First-principles data

| Compound | Symmetry | Case | Functional | Remark | Result |
|---|---|---|---|---|---|
| reaction of Sn(CH$_{3}$O)(CH$_{3}$)$_{3}$ with CH$_{3}$OH to form Sn(CH$_{3}$O)$_{2}$(CH$_{3}$)$_{2}$ and CH$_{4}$ in the gas phase | - | - | PW6B95-D3(BJ)//ωB97X-D3(BJ) | the same calculation in ωB97M-V missed its lab check on activation energies | activation enthalpy at 298 K (from separated reactants, singlet path) 110.2 kJ/mol |
| polar orthorhombic (Pca21) ZrO$_{2}$ with Se on 3.12% of the anion sites | - | fully relaxed Zr$_{32}$O$_{62}$Se$_{2}$ supercell | HSE | not checked against measurements | mean optical permittivity 4.98 |
| indium zinc oxide (amorphous, 5 In per 1 Zn) | - | In atom (neighbours O at 2.13, 2.17, 2.19, 2.20 and 2.37 Å; H at 1.91 Å; nearest metal Zn at 2.75 Å; 1.91 Å from the defect) at interstitial H (charge -1; as H on metal; nearest metals In at 1.9 Å, In at 1.9 Å, In at 3.2 Å, In at 3.2 Å and In at 3.5 Å) | r²SCAN ΔSCF | not checked against measurements; a learned potential made the glass; usually not the lowest form at this charge; includes a lasting rearrangement of the glass; without the cell's charged background, about 0.2 eV higher per unit of positive charge | core-level In 3d binding-energy shift (relative to its element's mean in the defect-free film) 0.06 eV |
| pristine GaAs (110) facet | - | intact adsorbed TaCl5, adsorbate coverage of 0.74 per nm² | r²SCAN on r²SCAN+rVV10 geometries | - | shift of the vacuum level by the adsorbate (relative to the adsorbate-free surface) 0.20 eV |
| β-Si$_{3}$N$_{4}$(0001) surface terminated with 6.0 F and 6.0 NH per nm² | - | ligand transfer F* + GeCl4 → Cl* + GeFCl3, which hands Cl to a top Si atom (originally bonded to 3 N and 1 F), in-plane supercell area: 1.50 nm2 | RPBE//r²SCAN+rVV10 | not checked against measurements | adsorption energy before reaction (negative if bound) 0.23 eV; reaction energy (from the separated reactants to the separated products) 0.79 eV; reaction energy (from the separated reactants to the adsorbed products, before desorption) 1.14 eV; desorption energy of the gaseous product -0.35 eV |
| amorphous phase of In-Ga-Zn-O with 1:4:1 cation stoichiometry | - | Ga atom (bonded to 4 O at 1.78 to 1.90 Å), melt-quench model no. 4, without defects | LAK on r²SCAN geometries | such values missed their lab check; a learned potential made the glass; the sign means little, as η is near 1 | quadrupole coupling C_Q of ⁷¹Ga -22.5 MHz |
| bare SrO-terminated tetragonal SrTiO$_{3}$(001) after adsorption of 14.9 HF per nm² | - | removal of one surface atom as SrF2(g), in-plane supercell area: 1.21 nm2 | r²SCAN+rVV10 | not checked against measurements; a rebuilt layer, which a real surface needn't reach; an upper bound | removal energy (at the easiest site found, with any ligands taken from the surface) 4.70 eV |
| clean Co(0001) | - | C atom (bonded to O, and to 3 Co of the surface) of intact adsorbed CO, adsorbate coverage of 1.19 per nm² | RPBE ΔSCF on r²SCAN+rVV10 geometries | - | core-level C 1s binding energy (from the Fermi level, calibrated to one measured line) 285.13 eV |
| initially bare 4H-SiC(11-20), after adsorbing 3.7 O per nm² | - | removal of one surface atom as Si(g), 1.07 nm² cell | r²SCAN+rVV10 | not checked against measurements; a lower structure may exist; a rebuilt layer, which a real surface needn't reach; an upper bound | removal energy (at the easiest site found, with any ligands taken from the surface) 8.09 eV |
| an N vacancy with added Cl near the interface of Al2O3 on Al0.25Ga0.75N(0001) | - | 1.5 Å into the Al0.25Ga0.75N from interface 1, the Ga face, (0001), of Al0.25Ga0.75N against Al2O3 | r²SCAN | one site in one model; the defect moves or rebonds away from this site; not checked against measurements | passivation reaction energy (negative if exothermic) exchanging atoms with Cl2 molecules (Fermi level at mid-gap of Al0.25Ga0.75N) -0.64 eV; passivation reaction energy (negative if exothermic) from HCl, releasing 1/2 H2 (Fermi level at mid-gap of Al0.25Ga0.75N) 0.33 eV |
| reaction AlH(Me-amd)* → AlH* + Me-amd* on Al/Cu-terminated θ-CuAl2(101) | - | Me-amd: N,N'-dimethylacetamidinate | RPBE//rev-vdW-DF2 | - | activation barrier from the adsorbed reactant 0.93 eV |
| subsurface interstitial P under the Ir(100) surface | - | 1.7 P atoms/nm², most stable site up to 2.15 Å deep | RPBE on rescaled rev-vdW-DF2 geometries | the same calculation in rev-vdW-DF2 missed its lab check on pure metals; the real surface reconstructs, unlike this one; a host atom moved far off its site | absorption energy (P taken from gaseous PH3 minus 3/2 H2, negative if exothermic) 0.23 eV |
| Ni(111) slab with an adatom | - | reaction Ni* + 2 HCl(g) + 2 pyridine(g) → NiCl2(py)2(g) + H2(g) (py = pyridine) at the added Ni atom (originally bonded to 3 Ni), in-plane supercell area: 1.30 nm2 | rev-vdW-DF2//r²SCAN+rVV10 | not checked against measurements; a structure isn't fully relaxed; another spin state is close in energy | overall reaction energy per atom removed -1.91 eV |
| Sn lattice diffusion in bcc Mo | - | - | RPBE | the same calculation in r2SCAN missed its lab check | migration barrier of the pair of substitutional Sn and a vacancy on Mo sites 1.58 eV |
| gaseous AlC8H20NO in the saturated vapor over solid Al2(C6H14NO)2(Me)4 (C6H14NO has SMILES CC(C)N([O-])C(C)C) | - | molecular solid, space group: P$\bar{1}$, formula units per primitive cell: 1 | r²SCAN+rVV10//rev-vdW-DF2 | the same calculation in rev-vdW-DF2 missed its lab check on differences between like compounds; melting and decomposition are ignored; a very soft mode may overstate the entropy and pressure | mole fraction (at the temperature where the vapor pressure is 1 Torr) 0.00091 |
| Si$_{0.5}$Ge$_{0.5}$(100)-(2×1):Cl with one Cl per dimer atom | - | surface Ge atom (bonded to 2 Cl, Si and Ge; 2.1 Å below the adsorbate-free surface's top heavy atom) beside intact adsorbed O2, adsorbate coverage of 0.82 per nm² | r²SCAN+rVV10 | one random arrangement of the alloy; at best metastable, as a reacted form is lower; a bond of the surface opens | shortest bond length Ge-Cl 2.13 Å; longest bond length Ge-Cl 2.58 Å; bond length Ge-Si 2.41 Å; bond length Ge-Ge 2.43 Å |
| Mo_i in amorphous As$_{2}$Se$_{3}$ | - | net charge 0, mean of the cells | PBEsol on r²SCAN geometries | not checked against measurements; a learned potential made the glass; a saddle is unconfirmed; a lower path may be missing; the guest binds to a flaw of the glass in some cells; the glass settles at the lowest site, which raises the barrier | barrier to migrate 10 Å from its lowest site 2.00 eV |
| gaseous YEt2(OH)⁻ | - | doublet, rearranged, anion of: diethyl(hydroxo)yttrium | ωB97X-D3(BJ) | - | Hirshfeld charge on the Y atom 0.19 e; Hirshfeld spin population on the Y atom 0.90 |
| orthorhombic antipolar Hf$_{0.5}$Zr$_{0.5}$O$_{2}$ (space group No. 61, Pbca) containing scandium on 12.5% and tungsten on 6.25% of its cation sites | - | fully relaxed, single Hf$_{13}$Zr$_{13}$Sc$_{4}$W$_{2}$O$_{64}$ SQS | r²SCAN | not checked against measurements | energy relative to the polar Pca21 phase -3.5 meV per formula unit |
| alpha-Al$_{2}$O$_{3}$ | R$\bar{3}$c | Ge$_{Al}$-Si$_{Al}$ complex, charge -1, spin 1/2, about C3 symmetry, nucleus: Al with 6 O at 1.81 to 1.99 Å, 4.09 Å from the atom with the most spin, mean of 3 alike | r²SCAN on HSE06 geometries | this charge is never the stable one | quadrupole coupling eQVzz/h of ²⁷Al -4.59 MHz; net spin on the atom (in its Voronoi cell) 0.001 electrons |
| one O$_{2}$ molecule on free-standing graphene with a V$_{2}$ defect whose 4 edge carbons are exchanged for O | - | chemisorbed | r²SCAN+rVV10 | one such state, which may not be the lowest | distance of its centre of mass from the sheet's mid-plane 1.64 Å; lateral distance of its centre of mass from the defect's centre 2.18 Å; acute angle between the molecule's axis and the sheet's normal 90 degrees; Bader charge of the molecule -1.03 e; shortest distance from the molecule's O to the sheet's C 1.46 Å; O-O bond length in the molecule 1.491 Å |
| clean W(110) | - | C atom (bonded to 2 H and 2 C; one of 2 alike) of intact adsorbed trimethyl(pyrrolidino)silane, adsorbate coverage of 0.88 per nm² | r²SCAN+rVV10 | - | bond length C-H 1.09 Å; bond length C-C 1.52 Å; height above the adsorbate-free surface's top heavy atom 3.9 Å |
| 0.25 ML O(hcp)/Ru(0001)-(2×2) | - | C atom (bonded to 3 H and N; C-N 1.46 Å) of intact adsorbed Hf(NEtMe)4, adsorbate coverage of 0.57 per nm² | r²SCAN on r²SCAN+rVV10 geometries | the hole is probably overscreened in this small cell; a charge-transfer final state, so the main line may lie higher | Bader charge of C (with the core hole, counting its charge) -0.77 e; adsorbate's gain of Bader electrons with the core hole (which overstates the charge transfer) 0.52 |
| adsorbed HCl on Si-terminated Mo$_{3}$Si(110) carrying 8.9 pre-adsorbed Cl per nm² | - | periodic surface cell of 1.35 square nanometres | RPBE//rev-vdW-DF2 | the same calculation in rev-vdW-DF2 missed its lab check on clean surfaces | adsorption energy (negative if bound) 0.00 eV; change in adsorption energy from the clean surface (positive if weaker) -0.12 eV |
| Si | - | Se$_{Si}$-Cl$_{i}$ complex, total spin moment of 0 μB in the +1 charge state and 1 μB in the 0 charge state | HISS + one-dimensional multiphonon theory with HSE06 coupling | it has rearranged away from the named sites; depends on the cell's size; from an extrapolated curve; other routes probably dominate; near or past the s-wave limit, so it only shows fast capture; such values missed their lab check badly, and real capture can be far faster | direct multiphonon capture cross-section at 300 K (electron capture at charge +1) 1.3e-13 cm² |
| bare θ-TaN(0001), ending in Ta | - | O atom (in C6MoO6; bonded to C; one of 2 alike) of reacted Mo(CO)6 (split into C5MoO5 (on Ta) and CO (on Ta)), adsorbate coverage of 1.12 per nm² | r²SCAN+rVV10 | the surface is metastable, as it has a lower form; other products may be lower | bond length O-C 1.14 Å; height above the adsorbate-free surface's top heavy atom 4.3 Å |
| gaseous TaH4I | - | - | ωB97X-D3(BJ) | - | dipole moment 1.76 D |
| gas-phase RhCl(CO) + H$_{2}$S → RhH(SH)Cl(CO) oxidative addition transition state | - | S = 1 pathway | ωB97X-D3(BJ) | - | S-H distance (breaking bond) 1.84 Å; S-H Mayer bond order (breaking bond) 0.33; Rh-S distance (forming bond) 2.30 Å; Rh-S Mayer bond order (forming bond) 0.81; Rh-H distance (forming bond) 1.63 Å; Rh-H Mayer bond order (forming bond) 0.59 |
| Pt_i in amorphous HfO$_{2}$ | - | net charge 0, mean of the cells | r²SCAN | not checked against measurements; a learned potential made the glass; a lower path may be missing | barrier to migrate 10 Å from its lowest site 3.13 eV |
| RhSi | Pnma | Al$_{Rh}$ | r²SCAN | not checked against measurements | solution energy (against bulk Al and bulk Rh) 1.74 eV |
| amorphous Ga-Zn oxide (Ga:Zn = 2:1) | - | O atom (bonded to 2 Ga and 1 Zn at 1.82 to 1.99 Å) (the higher in coupling of 2 such), defect-free, quenched sample 6 | r²SCAN with semicore states | such values missed their lab check; a learned potential made the glass | quadrupole coupling C_Q of ¹⁷O 5.52 MHz |
| MoP | P$\bar{6}$m2 | freestanding 3.02 nm (0001) film, 19 atomic layers, Mo-terminated on both sides, ordered O adlayer of 5.5 atoms/nm² on the top surface, T = 300 K, transport along [1$\bar{1}$00] | PBEsol + non-self-consistent spin-orbit coupling on rescaled r²SCAN geometries | not checked against measurements | ballistic conductance per width (Fermi level shifted by -0.2 eV) 22.0 G₀/nm; ballistic conductance per width (Fermi level shifted by -0.1 eV) 22.4 G₀/nm; ballistic conductance per width (Fermi level shifted by +0.1 eV) 21.0 G₀/nm; ballistic conductance per width (Fermi level shifted by +0.2 eV) 20.5 G₀/nm |